Simulation summary

[DFT (r2SCAN)] Fe2Rh8Zn2SnPb3 (space group I4/mmm), +1.6% uniaxial strain along [001]: average volume per atom = 15.6 Å³/atom
[DFT (r2SCAN)] Hg2SnGeSb3P (space group P1), P = 2 GPa: average volume per atom = 29.5 Å³/atom
[SOGGA11] MnFe3In4 (space group P4/mmm): average volume per atom = 17.9 Å³/atom
[WC] CaAg6Ge2 (space group P4/mmm): average volume per atom = 18.9 Å³/atom